First-principles data

Formula  Space group  Case  Method  Remark  Result
H2* → 2 H* on Al/Sc-terminated Al3Sc(111) at 8.6 CH3 nm⁻² precoverage  -  1.16 nm² surface supercell  r²SCAN+rVV10//rev-vdW-DF2  the same calculation in rev-vdW-DF2 missed its lab check on clean surfaces' barriers; it binds differently on the clean surface  energy of the transition state less that on the clean surface, both relative to the gas 0.38 eV
CuCl (110) surface  -  reaction Cu* + Cl* + 2 N2H4(g) → Cu vacancy + CuCl(N2H4)2(g) at a top Cu atom (originally bonded to 3 Cl), surface unit cell of 1.60 nm²  rev-vdW-DF2//r²SCAN+rVV10  not checked against measurements; the whole slab distorted, so it may not be the real surface  overall reaction energy per atom removed 0.18 eV
AlN (aluminum nitride)  -  C(N)-Hf(Al) complex, in the q = 0 charge state  DFT-r2SCAN  such values missed their lab check, which had only other elements  initial-state Al 2p binding-energy shift from the perfect crystal (mean over 3 atoms 2.4 Å from the defect's centre) -0.43 eV; initial-state Al 2p binding-energy shift from the perfect crystal (mean over 3 atoms 3.9 Å from the defect's centre) 0.15 eV; initial-state Al 2p binding-energy shift from the perfect crystal (one atom 4.0 Å from the defect's centre) 0.00 eV; initial-state Al 2p binding-energy shift from the perfect crystal (one atom 5.9 Å from the defect's centre) 0.25 eV
hcp Ru (11-22)[1-100] symmetric tilt grain boundary containing In  -  substituted for Ru where the boundary is most open, one solute atom per 0.95 nm² of grain boundary  DFT-r2SCAN  this method missed its lab check  segregation energy from a substitutional site in bulk Ru (negative if bound) -0.59 eV
GaN (gallium nitride)  -  Mn(Ga)-V(Ga) complex, charge state -2, total spin 3/2, point group approx. Cs  DFT-HSE06  may be spin-contaminated  net spin on all the Ga atoms 0.10 electrons; net spin on all the Mn atoms 3.22 electrons; net spin on all the N atoms -0.32 electrons
a-In–Ga–Zn–O with cation ratio In:Ga:Zn = 2:3:1  -  Ga atom (with a share of the trapped electrons; neighbours O at 1.86, 1.88 and 1.94 Å; nearest metal In at 3.07 Å; 1.67 Å from the defect) at an O vacancy (charge 0; the missing O was bonded to 2 In and 2 Ga; nearest metals Ga at 1.7 Å, In at 1.9 Å, Ga at 2.6 Å, In at 2.7 Å and Ga at 3.6 Å)  LAK on r²SCAN geometries  such values missed their lab check; a learned potential made the glass  quadrupole coupling C_Q of ⁷¹Ga -8.9 MHz; field-gradient asymmetry η 0.72
CoSi2(001)/Pca2_1-ZrO2(001)/CoSi2(001) junction in short circuit with Co termination of both electrodes  -  8 cation planes thick, fluorite-type CoSi2 strained to fit the film, abrupt single-domain model, polarization counted from cubic fluorite, polarized from bottom to top, with one O moved from the film's outermost layer into the electrode at the bottom interface, one per 53 Å², neutral cell, planes counted from the interface that the polarization points away from  r²SCAN+rVV10  not checked against measurements  density of states at the Fermi level in cation plane 1 0.050 per eV per cation; density of states at the Fermi level in cation plane 2 0.0039 per eV per cation; density of states at the Fermi level in cation plane 3 0.00035 per eV per cation; density of states at the Fermi level in cation plane 4 2.2e-05 per eV per cation; density of states at the Fermi level in cation plane 5 4.8e-05 per eV per cation; density of states at the Fermi level in cation plane 6 0.00063 per eV per cation
gaseous ZrH  -  name: zirconium monohydride  PBE0-D3(BJ)//ωB97X-D3(BJ)  a ground state's spin is unsure  adiabatic electron affinity 0.62 eV
GaSb (gallium antimonide)  -  Na(Ga), relaxed off-site Na, interstitial–vacancy-like configuration, defect charge -2, excluding scattering by free electrons and holes  r²SCAN + T-matrix and Boltzmann transport  this method missed its lab check on dopants that give free carriers; the defect's scattering is probably a little low  lattice thermal conductivity at 300 K (1e17 defects/cm³) 36.0 W/(m K); lattice thermal conductivity at 300 K (1e18 defects/cm³) 34.4 W/(m K); lattice thermal conductivity at 300 K (1e19 defects/cm³) 25.5 W/(m K); lattice thermal conductivity at 300 K (1e20 defects/cm³) 11.6 W/(m K); lattice thermal conductivity at 300 K (1e21 defects/cm³) 4.06 W/(m K)
bare Al(111)  -  ordered monolayer of the thiol C11H25NS (R-SH → RS* + ½ H2, R = 11-aminoundecyl), 4.84 molecules per nm², 1 per cell  BEEF-vdW on rev-vdW-DF2 geometries  not checked against measurements; a thicker slab binds a little more weakly  reaction energy per molecule (from the uncoated surface and the gas, negative if favourable) -1.65 eV
cubic intermetallic NiAl  Pm-3m  stretched along [100] with all other stress components relaxed to a constant 2 GPa hydrostatic tension, stress and strain in excess of their hydrostatic values  DFT-r2SCAN  past the first instability in r2SCAN  strain enthalpy (at 40% tensile strain) 331.1 meV/atom; strain enthalpy (at 42.5% tensile strain) 379.8 meV/atom; strain enthalpy (at 45% tensile strain) 431.9 meV/atom; strain enthalpy (at 47.5% tensile strain) 486.7 meV/atom; strain enthalpy (at 50% tensile strain) 543.9 meV/atom; strain enthalpy (at 52.5% tensile strain) 602.9 meV/atom
rocksalt-structured Al0.67Sc0.33N with 8.33% of its cation sites taken by Mg and 8.33% by Si  -  fully relaxed, single Al24Sc16Si4Mg4N48 SQS  r²SCAN+rVV10  -  volume per cation site 18.81 Å³